Relaxed structures from a DFT study of the etch step *OH + *OH → *O + H2O(g) (H2O forming from OH and a neighbouring OH; once the site has reacted with 2 HBr) on bare IrO2(110)

They can include metastable forms and reference structures, such as a clean host or a free molecule. Learned potentials proposed many of the starting structures, and made any amorphous part.

A slab (BrHIr36O72), relaxed in r2SCAN+rVV10 with the first 36 atoms held:
110
Lattice="11.395 0 0 -4.3741 10.5221 0 0 0 22.5" pbc="T T F"
O 0 0 6
O 8.767 1.754 6
O 6.139 3.507 6
O 3.511 5.261 6
O 0.882 7.015 6
O -1.746 8.768 6
O 2.398 0.747 7.21
Ir 4.383 0.877 7.21
Ir 10.081 0.877 7.21
O 6.369 1.006 7.21
O -0.23 2.501 7.21
Ir 1.755 2.631 7.21
Ir 7.453 2.631 7.21
O 3.741 2.76 7.21
O 8.537 4.255 7.21
Ir -0.873 4.384 7.21
Ir 4.825 4.384 7.21
O 1.113 4.513 7.21
O 5.908 6.008 7.21
Ir 2.196 6.138 7.21
Ir 7.894 6.138 7.21
O -1.516 6.267 7.21
O 3.28 7.762 7.21
Ir -0.432 7.891 7.21
Ir 5.266 7.891 7.21
O 7.251 8.021 7.21
O 0.652 9.516 7.21
Ir -3.06 9.645 7.21
Ir 2.638 9.645 7.21
O 4.623 9.774 7.21
O 0 0 8.419
O 8.767 1.754 8.419
O 6.139 3.507 8.419
O 3.511 5.261 8.419
O 0.882 7.015 8.419
O -1.746 8.768 8.419
O 4.247 0.673 9.126
O 1.621 2.424 9.124
O -0.978 4.234 9.128
O 7.751 5.924 9.121
O 5.167 7.736 9.128
O 2.498 9.442 9.123
O 6.742 1.565 10.28
Ir 3.031 1.694 10.343
O 4.114 3.319 10.28
Ir 0.404 3.446 10.338
O 1.487 5.072 10.285
Ir 9.158 5.207 10.343
O -1.151 6.828 10.292
Ir 6.549 6.947 10.343
O 7.629 8.573 10.292
Ir 3.909 8.71 10.338
O 4.996 10.335 10.285
Ir 1.283 10.463 10.343
O 1.947 0.069 10.447
Ir 8.727 1.693 10.364
O -0.682 1.822 10.432
Ir 6.098 3.446 10.363
O 8.085 3.573 10.419
Ir 3.47 5.201 10.364
O 5.453 5.33 10.419
Ir 0.839 6.955 10.365
O 2.827 7.085 10.432
Ir -1.785 8.71 10.379
O 0.199 8.839 10.448
Ir 6.982 10.459 10.365
O 4.443 0.966 11.564
O 1.809 2.716 11.557
O -0.821 4.46 11.553
O 7.864 6.094 11.564
O 5.316 7.969 11.553
O 2.696 9.728 11.557
O 8.675 1.625 12.316
O 6.05 3.375 12.315
O 3.427 5.127 12.316
O 0.806 6.876 12.315
O -1.832 8.64 12.346
O 6.923 10.399 12.315
Ir 4.285 0.73 13.471
Ir 9.971 0.736 13.549
O -0.33 2.364 13.53
Ir 1.657 2.485 13.462
Ir 7.355 2.492 13.547
O 8.445 4.112 13.5
Ir -0.976 4.241 13.452
Ir 4.734 4.241 13.547
O 5.812 5.869 13.503
Ir 2.109 5.982 13.549
O -1.596 6.125 13.549
O 3.191 7.618 13.529
Ir -0.49 7.723 13.543
Ir 5.173 7.741 13.452
Ir -3.194 9.527 13.543
Ir 2.541 9.498 13.462
O 2.3 0.611 13.554
O 6.276 0.864 13.58
O 3.645 2.62 13.579
O 1.011 4.369 13.587
Ir 7.805 6.004 13.558
O 7.151 7.891 13.552
O 0.563 9.373 13.554
O 4.529 9.626 13.586
O 8.674 1.623 14.71
O 6.038 3.357 14.706
O 3.425 5.126 14.71
O 0.815 6.88 14.712
O 6.922 10.408 14.712
O -1.81 8.672 14.82
H -2.222 8.054 15.455
Br 7.824 6.022 15.989

A slab (BrHIr36O72), relaxed in r2SCAN+rVV10 with the first 36 atoms held:
110
Lattice="11.395 0 0 -4.3741 10.5221 0 0 0 22.5" pbc="T T F"
O 0 0 6
O 8.767 1.754 6
O 6.139 3.507 6
O 3.511 5.261 6
O 0.882 7.015 6
O -1.746 8.768 6
O 2.398 0.747 7.21
Ir 4.383 0.877 7.21
Ir 10.081 0.877 7.21
O 6.369 1.006 7.21
O -0.23 2.501 7.21
Ir 1.755 2.631 7.21
Ir 7.453 2.631 7.21
O 3.741 2.76 7.21
O 8.537 4.255 7.21
Ir -0.873 4.384 7.21
Ir 4.825 4.384 7.21
O 1.113 4.513 7.21
O 5.908 6.008 7.21
Ir 2.196 6.138 7.21
Ir 7.894 6.138 7.21
O -1.516 6.267 7.21
O 3.28 7.762 7.21
Ir -0.432 7.891 7.21
Ir 5.266 7.891 7.21
O 7.251 8.021 7.21
O 0.652 9.516 7.21
Ir -3.06 9.645 7.21
Ir 2.638 9.645 7.21
O 4.623 9.774 7.21
O 0 0 8.419
O 8.767 1.754 8.419
O 6.139 3.507 8.419
O 3.511 5.261 8.419
O 0.882 7.015 8.419
O -1.746 8.768 8.419
O 4.236 0.656 9.121
O 1.648 2.462 9.128
O -1.011 4.185 9.124
O 7.755 5.93 9.125
O 5.134 7.687 9.124
O 2.522 9.479 9.128
O 6.733 1.564 10.281
Ir 3.037 1.685 10.342
O 4.116 3.31 10.281
Ir 0.399 3.448 10.338
O 1.485 5.072 10.28
Ir 9.166 5.201 10.343
O -1.145 6.825 10.285
Ir 6.54 6.953 10.343
O 7.625 8.577 10.285
Ir 3.913 8.706 10.338
O 4.996 10.332 10.28
Ir 1.272 10.466 10.342
O 1.942 0.067 10.428
Ir 8.723 1.69 10.366
O -0.685 1.822 10.435
Ir 6.097 3.445 10.366
O 8.083 3.574 10.441
Ir 3.469 5.196 10.366
O 5.454 5.328 10.441
Ir 0.839 6.953 10.363
O 2.827 7.081 10.436
Ir -1.788 8.706 10.375
O 0.198 8.834 10.428
Ir 6.98 10.459 10.362
O 4.36 0.842 11.564
O 1.812 2.716 11.553
O -0.815 4.47 11.558
O 7.951 6.223 11.566
O 5.323 7.979 11.558
O 2.695 9.73 11.554
O 8.672 1.622 12.316
O 6.047 3.371 12.316
O 3.424 5.124 12.316
O 0.801 6.87 12.313
O -1.839 8.629 12.344
O 6.918 10.392 12.312
O 2.291 0.613 13.489
Ir 9.977 0.744 13.548
O -0.317 2.364 13.516
Ir 1.668 2.487 13.453
Ir 7.356 2.492 13.547
O 8.445 4.119 13.515
Ir -0.967 4.24 13.46
Ir 4.733 4.242 13.547
O 5.818 5.873 13.516
Ir 2.113 5.991 13.548
Ir 7.801 6 13.472
O 3.186 7.629 13.518
Ir -0.488 7.728 13.542
Ir 5.169 7.751 13.46
O 0.567 9.365 13.488
Ir -3.19 9.531 13.541
Ir 2.538 9.509 13.454
Ir 4.288 0.736 13.557
O 6.277 0.87 13.562
O 3.65 2.624 13.562
O 1.026 4.368 13.597
O -1.602 6.123 13.616
O 7.151 7.887 13.615
O 4.521 9.638 13.597
O 8.689 1.645 14.709
O 6.07 3.405 14.708
O 3.44 5.147 14.708
O 0.813 6.88 14.711
O 6.922 10.407 14.711
O -1.867 8.587 14.815
H -1.452 9.21 15.445
Br 4.213 0.622 15.989

A slab (Br2H2Ir36O72), relaxed in r2SCAN+rVV10 with the first 36 atoms held:
112
Lattice="11.395 0 0 -4.3741 10.5221 0 0 0 22.5" pbc="T T F"
O 0 0 6
O 8.767 1.754 6
O 6.139 3.507 6
O 3.511 5.261 6
O 0.882 7.015 6
O -1.746 8.768 6
O 2.398 0.747 7.21
Ir 4.383 0.877 7.21
Ir 10.081 0.877 7.21
O 6.369 1.006 7.21
O -0.23 2.501 7.21
Ir 1.755 2.631 7.21
Ir 7.453 2.631 7.21
O 3.741 2.76 7.21
O 8.537 4.255 7.21
Ir -0.873 4.384 7.21
Ir 4.825 4.384 7.21
O 1.113 4.513 7.21
O 5.908 6.008 7.21
Ir 2.196 6.138 7.21
Ir 7.894 6.138 7.21
O -1.516 6.267 7.21
O 3.28 7.762 7.21
Ir -0.432 7.891 7.21
Ir 5.266 7.891 7.21
O 7.251 8.021 7.21
O 0.652 9.516 7.21
Ir -3.06 9.645 7.21
Ir 2.638 9.645 7.21
O 4.623 9.774 7.21
O 0 0 8.419
O 8.767 1.754 8.419
O 6.139 3.507 8.419
O 3.511 5.261 8.419
O 0.882 7.015 8.419
O -1.746 8.768 8.419
O 4.29 0.739 9.126
O 1.663 2.491 9.126
O -0.967 4.242 9.13
O 7.767 5.956 9.127
O 5.146 7.705 9.127
O 2.541 9.502 9.13
O 6.742 1.575 10.295
Ir 3.034 1.702 10.344
O 4.116 3.322 10.297
Ir 0.417 3.45 10.345
O 1.495 5.076 10.295
Ir 9.171 5.213 10.342
O -1.139 6.837 10.297
Ir 6.546 6.964 10.349
O 7.63 8.589 10.305
Ir 3.922 8.715 10.342
O 5.004 10.341 10.297
Ir 1.28 10.478 10.345
O 1.951 0.077 10.405
Ir 8.732 1.701 10.358
O -0.678 1.831 10.408
Ir 6.102 3.456 10.366
O 8.089 3.586 10.424
Ir 3.477 5.208 10.366
O 5.461 5.338 10.43
Ir 0.847 6.962 10.358
O 2.834 7.092 10.424
Ir -1.782 8.718 10.37
O 0.205 8.845 10.408
Ir 6.988 10.469 10.37
O 4.353 0.857 11.561
O 1.748 2.594 11.561
O -0.828 4.454 11.553
O 7.951 6.222 11.569
O 5.322 7.978 11.57
O 2.685 9.714 11.553
O 8.678 1.652 12.303
O 6.058 3.401 12.314
O 3.443 5.146 12.314
O 0.823 6.893 12.303
O -1.817 8.651 12.338
O 6.94 10.411 12.338
O -0.318 2.399 13.45
O 0.592 9.395 13.449
O 2.325 0.638 13.54
Ir 9.966 0.802 13.533
O 6.299 0.904 13.52
Ir 7.37 2.532 13.538
O 8.467 4.153 13.528
Ir -0.941 4.276 13.455
O 1.045 4.41 13.52
O 5.838 5.903 13.518
Ir 2.138 6.023 13.538
Ir 7.823 6.033 13.481
O 3.212 7.659 13.529
Ir -0.457 7.757 13.533
Ir 5.196 7.786 13.482
Ir -3.128 9.543 13.546
Ir 2.563 9.54 13.455
Ir 4.318 0.763 13.557
Ir 1.676 2.526 13.558
O 3.669 2.652 13.59
Ir 4.748 4.27 13.552
O -1.575 6.154 13.622
O 7.183 7.918 13.636
O 4.541 9.676 13.623
O 8.693 1.679 14.699
O 6.092 3.434 14.706
O 3.461 5.19 14.706
O 0.841 6.917 14.699
O -1.812 8.614 14.82
O 6.903 10.402 14.82
H 0.291 0.529 15.43
H -1.369 9.24 15.429
Br 4.461 0.516 15.982
Br 1.395 2.562 15.982

A slab (Br2H2Ir36O72), relaxed in r2SCAN+rVV10 with the first 36 atoms held:
112
Lattice="11.395 0 0 -4.3741 10.5221 0 0 0 22.5" pbc="T T F"
O 0 0 6
O 8.767 1.754 6
O 6.139 3.507 6
O 3.511 5.261 6
O 0.882 7.015 6
O -1.746 8.768 6
O 2.398 0.747 7.21
Ir 4.383 0.877 7.21
Ir 10.081 0.877 7.21
O 6.369 1.006 7.21
O -0.23 2.501 7.21
Ir 1.755 2.631 7.21
Ir 7.453 2.631 7.21
O 3.741 2.76 7.21
O 8.537 4.255 7.21
Ir -0.873 4.384 7.21
Ir 4.825 4.384 7.21
O 1.113 4.513 7.21
O 5.908 6.008 7.21
Ir 2.196 6.138 7.21
Ir 7.894 6.138 7.21
O -1.516 6.267 7.21
O 3.28 7.762 7.21
Ir -0.432 7.891 7.21
Ir 5.266 7.891 7.21
O 7.251 8.021 7.21
O 0.652 9.516 7.21
Ir -3.06 9.645 7.21
Ir 2.638 9.645 7.21
O 4.623 9.774 7.21
O 0 0 8.419
O 8.767 1.754 8.419
O 6.139 3.507 8.419
O 3.511 5.261 8.419
O 0.882 7.015 8.419
O -1.746 8.768 8.419
O 4.249 0.68 9.122
O 1.661 2.485 9.131
O -0.996 4.201 9.125
O 7.801 6.004 9.131
O 5.144 7.702 9.122
O 2.571 9.545 9.133
O 6.74 1.577 10.298
Ir 3.045 1.698 10.347
O 4.124 3.322 10.293
Ir 0.408 3.459 10.342
O 1.492 5.083 10.291
Ir 9.176 5.211 10.342
O -1.136 6.837 10.3
Ir 6.538 6.97 10.347
O 7.625 8.591 10.308
Ir 3.929 8.71 10.342
O 5.008 10.337 10.302
Ir 1.278 10.48 10.342
O 1.95 0.08 10.423
Ir 8.733 1.7 10.362
O -0.675 1.833 10.43
Ir 6.106 3.458 10.363
O 8.091 3.586 10.422
Ir 3.477 5.209 10.362
O 5.463 5.338 10.409
Ir 0.848 6.965 10.358
O 2.832 7.093 10.403
Ir -1.782 8.719 10.37
O 0.206 8.846 10.409
Ir 6.99 10.472 10.372
O 2.682 9.712 11.549
O 4.364 0.847 11.566
O 1.814 2.718 11.563
O -0.82 4.466 11.559
O 7.943 6.211 11.564
O 5.242 7.856 11.565
O 8.683 1.661 12.309
O 6.065 3.407 12.313
O 3.445 5.153 12.312
O 0.827 6.898 12.308
O -1.807 8.656 12.336
O 6.944 10.423 12.336
Ir 2.565 9.536 13.45
O 2.314 0.642 13.533
Ir 9.964 0.8 13.539
Ir 1.689 2.515 13.47
Ir 7.365 2.527 13.545
O 8.46 4.154 13.532
Ir -0.946 4.272 13.465
Ir 4.754 4.279 13.546
O 5.84 5.902 13.507
Ir 2.14 6.024 13.544
Ir 7.816 6.035 13.472
O 3.207 7.661 13.505
Ir -0.46 7.751 13.539
O 0.593 9.391 13.502
Ir -3.129 9.538 13.534
O 4.539 9.685 13.55
Ir 4.311 0.765 13.563
O 6.299 0.896 13.551
O -0.3 2.397 13.551
O 3.675 2.654 13.552
O 1.048 4.401 13.582
O -1.585 6.155 13.605
Ir 5.199 7.795 13.562
O 7.191 7.919 13.571
O 8.695 1.684 14.707
O 6.082 3.428 14.706
O 3.442 5.151 14.703
O 0.832 6.901 14.707
O -1.822 8.608 14.817
O 6.96 10.474 14.819
H -1.397 9.242 15.431
H 6.54 9.846 15.439
Br 4.255 0.661 15.995
Br 5.216 7.828 15.994

A slab (Br2Ir36O71), relaxed in r2SCAN+rVV10 with the first 36 atoms held:
109
Lattice="11.395 0 0 -4.3741 10.5221 0 0 0 22.5" pbc="T T F"
O 0 0 6
O 8.767 1.754 6
O 6.139 3.507 6
O 3.511 5.261 6
O 0.882 7.015 6
O -1.746 8.768 6
O 2.398 0.747 7.21
Ir 4.383 0.877 7.21
Ir 10.081 0.877 7.21
O 6.369 1.006 7.21
O -0.23 2.501 7.21
Ir 1.755 2.631 7.21
Ir 7.453 2.631 7.21
O 3.741 2.76 7.21
O 8.537 4.255 7.21
Ir -0.873 4.384 7.21
Ir 4.825 4.384 7.21
O 1.113 4.513 7.21
O 5.908 6.008 7.21
Ir 2.196 6.138 7.21
Ir 7.894 6.138 7.21
O -1.516 6.267 7.21
O 3.28 7.762 7.21
Ir -0.432 7.891 7.21
Ir 5.266 7.891 7.21
O 7.251 8.021 7.21
O 0.652 9.516 7.21
Ir -3.06 9.645 7.21
Ir 2.638 9.645 7.21
O 4.623 9.774 7.21
O 0 0 8.419
O 8.767 1.754 8.419
O 6.139 3.507 8.419
O 3.511 5.261 8.419
O 0.882 7.015 8.419
O -1.746 8.768 8.419
O 4.519 1.086 9.12
O 1.86 2.78 9.13
O -0.739 4.58 9.122
O 8.029 6.345 9.124
O 5.407 8.102 9.125
O 2.741 9.803 9.128
Ir 5.729 0.068 10.339
O 2.029 0.19 10.303
Ir 3.118 1.809 10.346
O -0.601 1.94 10.302
Ir 0.481 3.567 10.341
O 8.165 3.695 10.273
Ir -2.148 5.322 10.337
O 5.535 5.451 10.273
Ir 6.619 7.076 10.343
O 2.91 7.203 10.278
Ir 3.995 8.827 10.342
O 0.275 8.964 10.278
Ir 0.042 0.061 10.406
O 6.826 1.686 10.414
Ir 8.812 1.812 10.36
O 4.193 3.442 10.415
Ir 6.18 3.57 10.356
O 1.565 5.193 10.43
Ir 3.551 5.323 10.362
O -1.063 6.947 10.435
Ir 0.924 7.078 10.362
Ir -1.709 8.831 10.36
O 7.702 8.7 10.458
O 5.077 10.451 10.452
O 4.414 0.921 11.559
O 1.708 2.561 11.563
O -0.926 4.304 11.553
O 7.829 6.036 11.555
O 5.214 7.816 11.564
O 2.58 9.562 11.552
O 8.849 1.898 12.305
O 6.221 3.648 12.303
O 3.601 5.396 12.312
O 0.983 7.141 12.308
O -1.641 8.9 12.301
O 0.084 0.129 12.406
Ir 4.481 1.016 13.549
O 6.468 1.149 13.47
Ir 1.855 2.763 13.468
Ir 7.527 2.787 13.536
O 3.83 2.905 13.481
Ir -0.77 4.529 13.453
Ir 4.914 4.528 13.54
O 1.214 4.646 13.519
Ir 2.3 6.277 13.545
Ir 7.99 6.28 13.457
O -1.418 6.404 13.507
Ir -0.313 8.021 13.538
Ir 5.363 8.045 13.473
O 0.75 9.648 13.542
Ir 2.727 9.791 13.45
O 2.507 0.878 13.57
Ir 10.107 1.067 13.597
O -0.142 2.657 13.626
O 8.632 4.397 13.576
O 5.999 6.154 13.578
O 3.373 7.909 13.588
O 7.358 8.145 13.556
Ir -2.895 9.74 13.587
O 4.691 9.925 13.563
O 8.798 1.921 14.729
O 6.233 3.664 14.694
O 3.599 5.386 14.71
O 0.965 7.124 14.704
O -1.617 8.844 14.719
Br 0.082 0.113 15.441
Br 4.532 1.078 15.957

A slab (Br2Ir36O71), relaxed in r2SCAN+rVV10 with the first 36 atoms held:
109
Lattice="11.395 0 0 -4.3741 10.5221 0 0 0 22.5" pbc="T T F"
O 0 0 6
O 8.767 1.754 6
O 6.139 3.507 6
O 3.51 5.261 6
O 0.882 7.015 6
O -1.746 8.768 6
O 2.398 0.747 7.21
Ir 4.383 0.877 7.21
Ir 10.081 0.877 7.21
O 6.369 1.006 7.21
O -0.23 2.501 7.21
Ir 1.755 2.63 7.21
Ir 7.453 2.63 7.21
O 3.741 2.76 7.21
O 8.537 4.255 7.21
Ir -0.873 4.384 7.21
Ir 4.824 4.384 7.21
O 1.112 4.514 7.21
O 5.908 6.008 7.21
Ir 2.196 6.138 7.21
Ir 7.894 6.138 7.21
O -1.516 6.267 7.21
O 3.28 7.762 7.21
Ir -0.432 7.892 7.21
Ir 5.266 7.892 7.21
O 7.251 8.021 7.21
O 0.652 9.516 7.21
Ir -3.06 9.645 7.21
Ir 2.638 9.645 7.21
O 4.623 9.774 7.21
O 0 0 8.419
O 8.767 1.754 8.419
O 6.139 3.507 8.419
O 3.51 5.261 8.419
O 0.882 7.015 8.419
O -1.746 8.768 8.419
O 4.241 0.664 9.121
O 1.653 2.473 9.13
O -1.008 4.188 9.125
O 7.789 5.987 9.132
O 5.132 7.683 9.121
O 2.563 9.531 9.133
O 6.739 1.571 10.29
Ir 3.043 1.694 10.343
O 4.119 3.318 10.285
Ir 0.401 3.453 10.341
O 1.482 5.078 10.276
Ir 9.169 5.203 10.346
O -1.144 6.83 10.3
Ir 6.532 6.961 10.348
O 7.622 8.58 10.3
Ir 3.926 8.703 10.341
O 5.005 10.327 10.279
Ir 1.277 10.475 10.341
O 1.949 0.072 10.432
Ir 8.729 1.692 10.366
O -0.678 1.825 10.429
Ir 6.101 3.45 10.365
O 8.086 3.577 10.434
Ir 3.467 5.203 10.36
O 5.455 5.33 10.418
Ir 0.834 6.965 10.361
O 2.824 7.088 10.407
Ir -1.785 8.71 10.378
O 0.2 8.843 10.426
Ir 6.993 10.46 10.361
O 4.371 0.854 11.561
O 1.815 2.723 11.556
O -0.823 4.464 11.563
O 7.946 6.216 11.569
O 5.241 7.854 11.565
O 2.688 9.716 11.55
O 8.675 1.634 12.315
O 6.054 3.381 12.317
O 3.429 5.13 12.31
O 0.813 6.867 12.297
O 6.905 10.4 12.293
O -1.828 8.641 12.36
Ir 2.555 9.521 13.45
O 2.3 0.628 13.474
Ir 9.985 0.76 13.546
O -0.311 2.381 13.513
Ir 1.675 2.503 13.458
O 8.447 4.135 13.525
Ir -0.964 4.261 13.471
Ir 4.742 4.257 13.544
O 5.825 5.879 13.482
Ir 2.124 6.007 13.545
Ir 7.801 6.015 13.478
O 3.192 7.642 13.475
Ir -0.477 7.749 13.546
O 0.586 9.377 13.484
Ir -3.173 9.551 13.533
Ir 4.297 0.742 13.554
O 6.289 0.876 13.576
Ir 7.362 2.505 13.55
O 3.66 2.632 13.566
O 1.029 4.386 13.6
O -1.605 6.148 13.65
Ir 5.185 7.771 13.562
O 7.176 7.905 13.595
O 4.535 9.66 13.56
O 8.707 1.667 14.701
O 6.069 3.411 14.707
O 3.429 5.134 14.692
O 0.823 6.902 14.708
O 6.953 10.439 14.696
Br 4.113 0.484 15.944
Br 5.137 7.698 15.964

A slab (Br2Ir36O71), relaxed in r2SCAN+rVV10 with the first 36 atoms held:
109
Lattice="11.395 0 0 -4.3741 10.5221 0 0 0 22.5" pbc="T T F"
O 0 0 6
O 8.767 1.754 6
O 6.139 3.507 6
O 3.511 5.261 6
O 0.882 7.015 6
O -1.746 8.768 6
O 2.398 0.747 7.21
Ir 4.383 0.877 7.21
Ir 10.081 0.877 7.21
O 6.369 1.006 7.21
O -0.23 2.501 7.21
Ir 1.755 2.631 7.21
Ir 7.453 2.631 7.21
O 3.741 2.76 7.21
O 8.537 4.255 7.21
Ir -0.873 4.384 7.21
Ir 4.825 4.384 7.21
O 1.113 4.513 7.21
O 5.908 6.008 7.21
Ir 2.196 6.138 7.21
Ir 7.894 6.138 7.21
O -1.516 6.267 7.21
O 3.28 7.762 7.21
Ir -0.432 7.891 7.21
Ir 5.266 7.891 7.21
O 7.251 8.021 7.21
O 0.652 9.516 7.21
Ir -3.06 9.645 7.21
Ir 2.638 9.645 7.21
O 4.623 9.774 7.21
O 0 0 8.419
O 8.767 1.754 8.419
O 6.139 3.507 8.419
O 3.511 5.261 8.419
O 0.882 7.015 8.419
O -1.746 8.768 8.419
O 4.274 0.72 9.13
O 1.613 2.414 9.12
O -0.97 4.237 9.129
O 7.758 5.937 9.125
O 5.137 7.693 9.124
O 2.498 9.438 9.122
O 6.742 1.565 10.278
Ir 3.02 1.699 10.344
O 4.106 3.319 10.28
Ir 0.411 3.44 10.34
O 1.489 5.067 10.279
Ir 9.165 5.205 10.342
O -1.146 6.83 10.302
Ir 6.542 6.956 10.344
O 7.628 8.579 10.298
Ir 3.912 8.71 10.337
O 4.996 10.335 10.273
Ir 1.285 10.462 10.341
O 1.948 0.066 10.435
Ir 8.725 1.694 10.36
O -0.686 1.822 10.414
Ir 6.096 3.446 10.365
O 8.083 3.578 10.429
Ir 3.471 5.201 10.36
O 5.456 5.331 10.436
Ir 0.838 6.955 10.362
O 2.827 7.085 10.436
Ir -1.785 8.708 10.403
Ir 6.983 10.459 10.356
O 0.2 8.839 10.45
O 4.433 0.949 11.56
O 1.731 2.595 11.56
O -0.823 4.459 11.553
O 7.947 6.216 11.567
O 5.329 7.988 11.557
O 2.699 9.736 11.552
O 8.666 1.629 12.307
O 6.051 3.376 12.313
O 3.429 5.122 12.304
O 0.8 6.872 12.305
O 6.915 10.391 12.299
O -1.833 8.637 12.404
Ir -0.962 4.239 13.449
O 2.295 0.621 13.502
Ir 4.279 0.738 13.465
Ir 9.967 0.753 13.537
O -0.333 2.366 13.471
Ir 7.353 2.496 13.545
O 3.653 2.625 13.549
O 8.449 4.12 13.518
Ir 4.737 4.243 13.54
O 1.025 4.381 13.54
O 5.822 5.874 13.513
Ir 2.123 5.987 13.537
Ir 7.807 6.002 13.476
O 3.191 7.627 13.507
Ir 5.169 7.75 13.457
Ir 2.54 9.51 13.453
O 6.265 0.874 13.589
Ir 1.663 2.5 13.551
O -1.588 6.108 13.635
Ir -0.455 7.708 13.596
O 7.141 7.891 13.625
O 0.575 9.378 13.554
Ir -3.222 9.558 13.587
O 4.522 9.642 13.58
O 8.68 1.637 14.704
O 6.063 3.402 14.71
O 3.45 5.157 14.697
O 0.865 6.869 14.728
O 6.871 10.416 14.717
Br -1.816 8.674 15.44
Br 1.608 2.446 15.959

A slab (Br2Ir36O71), relaxed in r2SCAN+rVV10 with the first 36 atoms held:
109
Lattice="11.395 0 0 -4.3741 10.5221 0 0 0 22.5" pbc="T T F"
O 0 0 6
O 8.767 1.754 6
O 6.139 3.507 6
O 3.511 5.261 6
O 0.882 7.015 6
O -1.746 8.768 6
O 2.398 0.747 7.21
Ir 4.383 0.877 7.21
Ir 10.081 0.877 7.21
O 6.369 1.006 7.21
O -0.23 2.501 7.21
Ir 1.755 2.631 7.21
Ir 7.453 2.631 7.21
O 3.741 2.76 7.21
O 8.537 4.255 7.21
Ir -0.873 4.384 7.21
Ir 4.825 4.384 7.21
O 1.113 4.513 7.21
O 5.908 6.008 7.21
Ir 2.196 6.138 7.21
Ir 7.894 6.138 7.21
O -1.516 6.267 7.21
O 3.28 7.762 7.21
Ir -0.432 7.891 7.21
Ir 5.266 7.891 7.21
O 7.251 8.021 7.21
O 0.652 9.516 7.21
Ir -3.06 9.645 7.21
Ir 2.638 9.645 7.21
O 4.623 9.774 7.21
O 0 0 8.419
O 8.767 1.754 8.419
O 6.139 3.507 8.419
O 3.511 5.261 8.419
O 0.882 7.015 8.419
O -1.746 8.768 8.419
O 4.244 0.674 9.124
O 1.616 2.42 9.125
O -0.977 4.23 9.128
O 7.754 5.934 9.12
O 5.17 7.74 9.13
O 2.509 9.448 9.122
O 6.744 1.566 10.274
Ir 3.029 1.695 10.343
O 4.113 3.32 10.274
Ir 0.404 3.446 10.342
O 1.488 5.072 10.279
Ir 9.158 5.207 10.339
O -1.15 6.829 10.279
Ir 6.549 6.95 10.346
O 7.626 8.577 10.303
Ir 3.913 8.711 10.341
O 4.999 10.334 10.303
Ir 1.283 10.464 10.337
Ir 8.731 1.691 10.36
Ir 6.098 3.447 10.356
O 8.086 3.573 10.413
Ir 3.47 5.201 10.363
O 5.453 5.33 10.414
Ir 0.841 6.953 10.362
O 2.828 7.085 10.428
Ir -1.788 8.712 10.36
O 0.199 8.838 10.434
Ir 6.981 10.461 10.406
O 1.945 0.072 10.457
O -0.68 1.824 10.451
O 4.454 0.977 11.555
O 1.805 2.709 11.564
O -0.817 4.471 11.552
O 7.866 6.094 11.559
O 5.312 7.963 11.564
O 2.692 9.726 11.553
O 8.667 1.625 12.305
O 6.041 3.38 12.303
O 3.422 5.129 12.313
O 0.807 6.876 12.308
O -1.825 8.623 12.301
O 6.935 10.397 12.406
Ir 4.291 0.737 13.458
Ir 1.653 2.485 13.474
Ir 7.338 2.504 13.537
O 8.445 4.112 13.471
Ir -0.971 4.249 13.45
Ir 4.728 4.249 13.54
O 5.81 5.873 13.481
Ir 2.11 5.992 13.545
Ir 7.804 5.997 13.549
O -1.598 6.129 13.541
O 3.199 7.621 13.519
Ir -0.504 7.736 13.538
Ir 5.183 7.752 13.468
O 0.566 9.376 13.509
Ir 2.545 9.497 13.453
O 2.327 0.604 13.557
Ir 9.918 0.783 13.597
O 6.276 0.867 13.577
O -0.341 2.383 13.562
O 3.643 2.624 13.578
O 1.015 4.375 13.587
O 7.174 7.873 13.57
Ir -3.082 9.46 13.588
O 4.515 9.636 13.626
O 8.626 1.664 14.729
O 6.032 3.363 14.694
O 3.431 5.135 14.71
O 0.815 6.899 14.705
O -1.764 8.624 14.72
Br 6.95 10.406 15.441
Br 7.768 5.927 15.957
